## reaction BF₂Cl(g) + e⁻ → BFCl(g) + F⁻(g)
ωB97M-V//ωB97X-D3(BJ) results
remark: not checked against measurements
thermochemical threshold energy at 0 K: 3.94 eV

## Ge(OH)⁻ + OH channel of dissociative attachment to Ge(OH)₂ in the gas phase
CCSD(T)//ωB97X-D3(BJ) results
remark: not checked against measurements
thermochemical threshold energy at 0 K: 3.96 eV

## the gas-phase ion-pair formation e⁻ + SnCl(OH) → Sn(OH)⁺ + Cl⁻ + e⁻
B2GP-PLYP-D3(BJ)//ωB97X-D3(BJ) results
remark: not checked against measurements
thermochemical threshold energy at 0 K: 7.28 eV

## reaction SnClI(g) + e⁻ → SnI(g) + Cl⁻(g)
B2GP-PLYP-D3(BJ)//ωB97X-D3(BJ) results
remark: not checked against measurements
thermochemical threshold energy at 0 K: 0.29 eV

## gas-phase negative-ion formation process LiF + e⁻ → F⁻ + Li
ωB97M-V//ωB97X-D3(BJ) results
remark: not checked against measurements
thermochemical threshold energy at 0 K: 2.55 eV

## gas-phase ion-pair formation e⁻ + dmp → (CH3)2NCH2CH2CH⁺ (rearranged) + H⁻ + e⁻, parent molecule: 3-dimethylaminopropyl radical
B2GP-PLYP-D3(BJ)//ωB97X-D3(BJ) results
remark: not checked against measurements
thermochemical threshold energy at 0 K: 8.49 eV

## dissociative ionization of gas-phase HfO(OH) by electron impact to give Hf(OH)⁺ + O + 2e⁻
CCSD(T)//ωB97X-D3(BJ) results
remark: not checked against measurements
thermochemical threshold energy at 0 K: 13.79 eV

## polar dissociation of an isolated Se(OH)₂ molecule to Se(OH)⁺ and OH⁻ by electron impact
r2SCAN-D4//ωB97X-D3(BJ) results
remark: not checked against measurements
thermochemical threshold energy at 0 K: 10.27 eV

## dissociative electron ionisation of an isolated ZrCl₂(OH) molecule into ZrCl₂⁺, neutral OH and 2 outgoing electrons
ωB97M-V//ωB97X-D3(BJ) results
remark: not checked against measurements
thermochemical threshold energy at 0 K: 12.90 eV

## the gas-phase dissociative electron attachment e⁻ + (SiMeCl2)2 → CH3SiCl2SiCl2 + CH3⁻, parent molecule: 1,1,2,2-tetrachloro-1,2-dimethyldisilane
PBE0-D3(BJ)//ωB97X-D3(BJ) results
remark: not checked against measurements
thermochemical threshold energy at 0 K: 3.77 eV

## gas-phase dissociative ionization e⁻ + WF5(OiPr) → WF4(OiPr)⁺ + F + 2 e⁻
PBE0-D3(BJ)//ωB97X-D3(BJ) results
remark: not checked against measurements
thermochemical threshold energy at 0 K: 12.42 eV

## dissociative ionization of gas-phase TiFCl by electron impact to give TiF⁺ + Cl + 2e⁻
B2GP-PLYP-D3(BJ)//ωB97X-D3(BJ) results
remark: not checked against measurements
thermochemical threshold energy at 0 K: 11.89 eV

## the gas-phase dissociative ionization e⁻ + TeH(tBu) → Te(tBu) + H⁺ + 2 e⁻
CCSD(T)//ωB97X-D3(BJ) results
remark: not checked against measurements
thermochemical threshold energy at 0 K: 16.33 eV

## gas-phase dissociative electron attachment e⁻ + In(hmds) → In + hmds⁻, hmds: bis(trimethylsilyl)amido
ωB97M-V//ωB97X-D3(BJ) results
remark: not checked against measurements
thermochemical threshold energy at 0 K: 0.89 eV

## gas-phase dissociative ionization e⁻ + Al(NEtMe2) → Al⁺ + NEtMe2 + 2 e⁻
ωB97M-V//ωB97X-D3(BJ) results
remark: not checked against measurements; unsure, as CCSD(T) disagrees
thermochemical threshold energy at 0 K: 6.24 eV

## dissociative electron ionisation of an isolated Cd(OH)₂ molecule into Cd(OH)⁺, neutral OH and 2 outgoing electrons
ωB97M-V//ωB97X-D3(BJ) results
remark: not checked against measurements
thermochemical threshold energy at 0 K: 11.79 eV

## the gas-phase dissociative ionization e⁻ + BMe2(O2CH) → BMe(O2CH) + CH3⁺ + 2 e⁻
CCSD(T)//ωB97X-D3(BJ) results
remark: not checked against measurements
thermochemical threshold energy at 0 K: 13.25 eV

## gas-phase dissociative electron attachment e⁻ + SMe → H2CS + H⁻, parent molecule: methanethiyl radical
r2SCAN-D4//ωB97X-D3(BJ) results
remark: not checked against measurements
thermochemical threshold energy at 0 K: 1.66 eV

## the gas-phase dissociative ionization e⁻ + SrF → Sr + F⁺ + 2 e⁻
ωB97M-V//ωB97X-D3(BJ) results
remark: not checked against measurements
thermochemical threshold energy at 0 K: 22.82 eV

## polar dissociation of an isolated IrOCl₄ molecule to IrCl₄⁺ and O⁻ by electron impact
PBE0-D3(BJ)//ωB97X-D3(BJ) results
remark: not checked against measurements
thermochemical threshold energy at 0 K: 10.89 eV

## polar dissociation of an isolated CH₂ClI molecule to CH₂Cl⁺ and I⁻ by electron impact
ωB97M-V//ωB97X-D3(BJ) results
remark: not checked against measurements
thermochemical threshold energy at 0 K: 7.77 eV

## gas-phase ion-pair formation e⁻ + HfCl3(NEt2) → HfCl3⁻ + NEt2⁺ (rearranged) + e⁻
B2GP-PLYP-D3(BJ)//ωB97X-D3(BJ) results
remark: not checked against measurements
thermochemical threshold energy at 0 K: 8.11 eV

## gas-phase dissociative ionization e⁻ + SiMeCl → SiMe⁺ + Cl + 2 e⁻
r2SCAN-D4//ωB97X-D3(BJ) results
remark: not checked against measurements
thermochemical threshold energy at 0 K: 11.68 eV

## the gas-phase dissociative electron attachment e⁻ + NbBr4 → NbBr3⁻ + Br
CCSD(T)//ωB97X-D3(BJ) results
remark: not checked against measurements
thermochemical threshold energy at 0 K: 1.15 eV

## the gas-phase dissociative ionization e⁻ + Sn(O2CH) → Sn + O2CH⁺ (rearranged) + 2 e⁻
CCSD(T)//ωB97X-D3(BJ) results
remark: not checked against measurements; an atom's spin-orbit lowering may be too small
thermochemical threshold energy at 0 K: 11.63 eV

## gas-phase dissociative electron attachment e⁻ + 1-C4H8 → CH3CHCHCH2⁻ + H, parent molecule: 1-butene
B2GP-PLYP-D3(BJ)//ωB97X-D3(BJ) results
remark: not checked against measurements
thermochemical threshold energy at 0 K: 3.05 eV

## polar dissociation of an isolated SiClBrI molecule to SiClI⁺ and Br⁻ by electron impact
ωB97M-V//ωB97X-D3(BJ) results
remark: not checked against measurements
thermochemical threshold energy at 0 K: 7.94 eV

## gas-phase electron-impact dissociative ionization e + P₂H₄ → PH₂⁺ + PH₂ + 2e, parent molecule: diphosphane
PBE0-D3(BJ)//ωB97X-D3(BJ) results
remark: not checked against measurements
thermochemical threshold energy at 0 K: 12.40 eV

## breakup of a free Co(NH₂) molecule into atomic cobalt and NH₂⁻ on electron capture
CCSD(T)//ωB97X-D3(BJ) results
remark: not checked against measurements
thermochemical threshold energy at 0 K: 2.24 eV

## reaction OsOF₄(g) + e⁻ → OsOF₃(g) + F⁻(g)
B2GP-PLYP-D3(BJ)//ωB97X-D3(BJ) results
remark: not checked against measurements
thermochemical threshold energy at 0 K: 0.39 eV

## the gas-phase dissociative ionization e⁻ + NiCl2(thf) → NiCl2 + THF⁺ + 2 e⁻, thf: tetrahydrofuran
B2GP-PLYP-D3(BJ)//ωB97X-D3(BJ) results
remark: not checked against measurements
thermochemical threshold energy at 0 K: 10.49 eV

## OH⁺ + MoO₂Cl + 2e⁻ fragmentation channel of gas-phase MoO₂Cl(OH) under electron impact
ωB97M-V//ωB97X-D3(BJ) results
remark: not checked against measurements
thermochemical threshold energy at 0 K: 17.47 eV